DFT results

HSE06 gives a 2D form of Cd2ZnCl6 (biaxially strained in plane by +2.4%) an electron affinity of 3.09 eV.